| compound | symmetry | case | method | remark | result |
|---|---|---|---|---|---|
| Hf2SiGeO8 | I-4m2 | - | HSE06 | - | V/N 11 Å^3/atom |
| Cu7Rh3 | C2/m | - | PBEsol | - | calculated Eg 0.0 eV |
| Ba4PbSeI2 | P2/m | S substituting for I (site 1 of 2), 1 in 8 | HSE06 | - | energy of substitution -0.2 eV |
| L12 TaCo3 | Pm-3m | Si substituting for Co, 1 in 24 | PBEsol | - | D(E) averaged from about 0.4 eV below to about 0.4 eV above EF 0.935 states/eV per atom |
| ScNbSi | P4/nmm | neutral Sc vacancy, 24-atom cell | BEEF-vdW | - | D(E) averaged from about 0.4 eV below to about 0.4 eV above EF 0.728 states/eV per atom |
| CoFe5 | P-3m1 | (11-20) facet, 4.0 Å slab | MACE-MPA-0 (machine-learned potential) | - | surface energy per unit area 2.3 J/m^2 |
| Sc7Y3 | C2/m | - | PET-OMat-S (machine-learned potential) | - | heat of formation 0.1 eV per atom |
| Al2VTi | P4/mmm | neutral missing aluminum atom (Va_{Al}), 36-site supercell, all Δμ = 0 relative to the elemental phases | HSE06 | doubtful: it includes the strain energy of another functional's geometry | formation energy E_f 3.4 eV |
| GaAgScLa | F-43m | (110) facet, 12.6 Å slab | PBEsol | - | surface energy per unit area 1.0 J/m^2 |
| AlFeCo2 | Fm-3m | substitutional germanium impurity at the iron site (Ge_{Fe}), substituted fraction x = 1/8 | PBEsol | - | D(E) averaged from about 0.4 eV below to about 0.4 eV above EF 0.460 states/eV per atom; spin polarization ratio near the Fermi energy -0.37 %; total spin moment per cell 35.81 μB; largest atomic spin magnetic moment 2.763 μB |
| Na2KP | Pmmn | (100) facet, 19.6 Å slab | HSE06 | - | calculated Eg 0.7 eV |
| K3NO3 | I4cm | substitutional chlorine impurity at the oxygen site (Cl_{O}) (6-fold site), substituted fraction x = 1/12 | MS-B86bl | - | total spin moment per cell 1 μB; largest atomic spin magnetic moment 0.243 μB |